| crystal | symmetry | theory | formation energy [eV per atom] |
|---|---|---|---|
| ZnCu2MgO4 | C2 | r2SCAN | -1.45 |